## Zn4Sr3Ge4 [#71]
r2SCAN+rVV10 results
calculated density: 5.59 g cm⁻³
decomposition energy ΔE_d (compound minus competing phases): 5 meV atom⁻¹
cohesive energy: 3.16 eV atom⁻¹
N(E_F): 0.26 per eV per atom

## TiHf2N3 [#139], F interstitial
DFT-r2SCAN results
remark: with the framework broken
binding energy (BE) of one additional F atom: 0.37 eV

## barium cadmium tantalate (Ba3CdTa2O9) [#164]
DFT-HSE06 results
mean atomic volume: 14 A^3/atom

## FeCu7Sr16O28 [#1]
DFT-HSE06 results
remark: the magnetic order is undecided
largest site-resolved magnetic moment: 3.02 Bohr magnetons
saturation magnetization: 0.05 T

## ScSbTe3 [#11]
a fit to the RPA's screening (on r2SCAN's bands) results
screening wavenumber: 1.18 Å⁻¹

## Ni7Ti3 [#12], Cu interstitial
DFT-r2SCAN results
volume occupied by a single inserted Cu atom: 18.2 Å³
change in total cell magnetisation on addition of one copper atom: 0.00 Bohr magnetons

## AgZr2(PO4)3 [R-3c]
r2SCAN+rVV10 results
calculated density: 3.71 g cm⁻³
decomposition energy ΔE_d (compound minus competing phases): -16 meV atom⁻¹
cohesive energy: 6.10 eV atom⁻¹

## Mo8Zr3HfO32 (101) [#5]
DFT-r2SCAN results
surface energy σ: 0.8 J/m²

## Al2GeTe [#26]
r2SCAN+rVV10 results
calculated density: 3.98 g cm⁻³
decomposition energy ΔE_d (compound minus competing phases): 10 meV atom⁻¹
cohesive energy: 3.75 eV atom⁻¹

## La32SiN31 [Pm-3m]
DFT-r2SCAN results
net spin moment: 0.0 μB per atom

## Co2Gd3Ge7 [#65]
DFT-r2SCAN results
calculated density: 8.28 g cm⁻³
decomposition energy ΔE_d (compound minus competing phases): 9 meV atom⁻¹
cohesive energy: 4.62 eV atom⁻¹
N(E_F): 0.52 per eV per atom

## yttrium(III) telluride (Y2Te3) [#70]
r2SCAN+rVV10 results
calculated density: 5.38 g cm⁻³
decomposition energy ΔE_d (compound minus competing phases): -86 meV atom⁻¹
cohesive energy: 4.92 eV atom⁻¹

## AlAgGeSe4 [#82]
DD-r2SCANH with spin-orbit coupling results
offset of the lowest direct gap above the band gap computed with DD-r²SCANH: 0.02 eV

## ordered GeTe0.5S0.5 (11-20) [#160]
r2SCAN+rVV10 results
surface energy σ: 0.4 J/m²

## ReZrP [#62], He interstitial
DFT-r2SCAN results
binding energy (BE) of one additional He atom: -3.55 eV
volume occupied by a single inserted He atom: 6.4 Å³
change in total cell magnetisation on addition of one helium atom: 0.00 Bohr magnetons

## Sr2Sn [Pnma], start: HSE06
G0W0 from HSE06 results
smallest direct quasiparticle gap from G0W0 on top of HSE06: 0.79 eV
minimum direct gap minus fundamental gap (G0W0 on HSE06): 0.00 eV

## yttrium dialuminide (YAl2) [#141]
DFT-r2SCAN results
calculated density: 3.50 g cm⁻³
decomposition energy ΔE_d (compound minus competing phases): 126 meV atom⁻¹
cohesive energy: 4.22 eV atom⁻¹
N(E_F): 0.59 per eV per atom
experiment: YAl2 (Fd-3m): density = 3.933 g/cm³ (X-ray density)

## KSn2Se4 [Cm]
r2SCAN+rVV10 results
calculated bandgap: 1.6 eV

## Nb15RhN16 [#42]
DFT-r2SCAN results
mean atomic volume: 11 A^3/atom

## copper germanium selenide (Cu2GeSe3) [#9], (010) face
DFT-r2SCAN results
remark: on (010), next to Ge and Se
kinetic barrier to dissociative adsorption of H2 gas with the r2SCAN meta-GGA: 0.943 eV
dissociative chemisorption energy of H2 with fragments on neighbouring sites at the r²SCAN level: -0.07 eV
r2SCAN TS energy for H2 dissociation relative to the gas-phase molecule and clean surface: 0.94 eV

## Mn4Cu2Ga2N [P4/mmm]
DFT-r2SCAN results
shear modulus G: 58 GPa
Young's modulus (Y): 146 GPa

## yttrium fluoride (YF3) [#71]
DFT-r2SCAN results
calculated density: 4.06 g cm⁻³
cohesive energy: 6.05 eV atom⁻¹
experiment: YF3 (Pnma): density = 5.07 g/cm³, cohesive energy = 6.14 eV per atom (heats of formation)

## Y3C2 [#164]
r2SCAN+rVV10 results
net spin moment: 0.0 μB per atom

## AlCo3Mn2 [#164]
DFT-r2SCAN results
calculated density: 7.64 g cm⁻³
decomposition energy ΔE_d (compound minus competing phases): 37 meV atom⁻¹
cohesive energy: 4.29 eV atom⁻¹
N(E_F): 0.81 per eV per atom